AM05 run on Li4AgCu in #38 (remark: doubtful: it includes the strain energy of another functional's geometry) finished: alloy formation enthalpy from the Amm2 parent compounds Ag5Cu and Li5Cu = -88.70 meV per atom